Simulation summary

1. C22H8S6 (P-1): r²SCAN+rVV10 calculated band gap 1.04 eV
2. Lu3BiO6 (R-3): RS-DDH calculated band gap 4.26 eV